Simulation summary

[HSE06+D3(BJ)] TaNbTiSnS₈ (space group #2) (remark: doubtful: the cell and its end members may not have kept one structure): enthalpy of mixing ΔH_mix from the P1̄ end members Nb₂TiSnS₈ and Ta₂TiSnS₈ = -1.983 meV/atom